DFT results

Compound  Space group  System  Theory  Remark  Work function [eV]
FeCoPt intermetallic  No. 107  (110) face, 9.5 Å film  DFT (LDA)  -  5.31
ZrTi2Sn2Se10  -  Ga substituting for Sn in a sheet, 1 in 6  DFT-PBEsol  -  5.59
scandium nickel antimonide (ScNi2Sb)  No. 194  (11-20) face, 10.5 Å film  SG4  -  4.15
Mg6Bi2N  Fm-3m  (111) surface, 20.8 Å film  mTASK  -  2.64
Pt2MoSiGe2(110) surface  No. 26  9.9 Å film  mBEEF  -  4.96
iron nickel telluride (FeNiTe)  -  atomically thin sheet  DFT-HSE06  doubtful: the cell's symmetry or starting geometry may have kept it from a lower structure  4.62
lanthanum antimonide (LaSb)  -  slab model of the (110) surface, about 15 Å thick  DFT-r2SCAN  doubtful  3.43
Fe2Ir intermetallic  No. 12  (110) face, 7.9 Å film  DFT (LDA)  -  4.32
ordered Hf0.75Ti0.25As(11-20) surface  No. 156  3.7 Å film  DFT-r2SCAN  doubtful  4.67
NiAl6 intermetallic  No. 148  (0001) face, 11.2 Å film  r2SCAN+rVV10  -  4.06
calcium rhodium boride (CaRh2B2)  No. 70  (010) face, 9.2 Å film  DFT (LDA)  -  4.50
NiSe  -  (0001) film, about 8 Å thick, with Te for the outermost Se  DFT-HSE06  doubtful: this k-mesh is coarse for a metal  4.36
CoPt2 intermetallic  No. 141  (001) face, 17.2 Å film  DFT-HSE06  -  5.03
Pt2Pd7 intermetallic  No. 189  (10-10) face, 13.1 Å film  vdW-DF-cx  -  5.49
AgInBi intermetallic  No. 71  (001) face, 17.6 Å film  r2SCAN+SOC  -  4.26
FePtPdNi  I-4m2  (100) surface, 5.7 Å film  BEEF-vdW  -  5.04